DFT results

compound; symmetry; system; method; remark; result
Zr₅GaSn₃; P6₃/mcm, No. 193; Ta_Zr center (8-fold site), site fraction 1/20; r²SCAN; -; DOS near EF (about ±0.4 eV) 0.566 states/eV per atom
ZrCu₂Ga; Fm3̄m, No. 225; (110) facet, slab thickness = 6.5 Å; GGA-PBEsol; -; E_surf 1.79 J m⁻²
Li2TiF6; P-31m; O substituting for F, 16.7% O; r²SCAN; -; "net magnetic moment of the simulation cell (spin only) 1 μ_B; maximum local spin moment 0.789 μ_B"
YCuSi; P63/mmc; -; AM05; -; DOS near EF (about ±0.4 eV) 0.481 states/eV per atom
Ti2CoIr3; Pmn21; -; HSE; doubtful: it relaxed to a cell whose proportions differ from the given one's by over 8%; formation energy per atom -0.66 eV atom⁻¹
TaRhCu₄; F4̄3m, No. 216; -; TM; -; DOS near EF (about ±0.4 eV) 0.414 states/eV per atom
Mg₂Cd₃S₃Se₂; Imm2, No. 44; As_S center (site 2 of 3), site fraction 1/9; TM; -; "net magnetic moment of the simulation cell (spin only) 1.001 μ_B; maximum local spin moment 0.286 μ_B"
BaSr₃Sn₂O₈; Cm, No. 8; -; r²SCAN; -; formation energy per atom -2.66 eV atom⁻¹
Mg₂TaN₃; -; (100) surface slab, thickness ≈ 10 Å, indexed as {11-20} in the underlying hexagonal cell, Cd substituted for the outermost Mg; TM; -; electron affinity χ 3.37 eV
La5Ru2Zn; Fmmm; neutral N interstitial, 32-atom cell; TASK; -; DOS near EF (about ±0.4 eV) 0.720 states/eV per atom
Sr4SbP2; I-42d; -; MS1; -; DOS near EF (about ±0.4 eV) 0.761 states/eV per atom
Rb₄Au₂O; C2/m, No. 12; (010) facet, slab thickness = 6.5 Å; r2SCAN+D3(BJ); -; E_vac − E_VBM 2.96 eV